At the r²SCAN + Landauer transport level, fcc-Cu(001)/C/fcc-Cu(001) with an interfacial C areal density of 7 nm⁻² (written bottom/top, parallel close-packed rows) (remark: this method missed its lab check on sharp joins of pure metals; an idealized interface) shows an area-normalized resistance of 0.497 fΩ m², a 1 − T̄ (T̄ = mean electron transmission probability) of 35.6 % and a Landauer G/A of 0.7159 ×10¹⁵ S/m².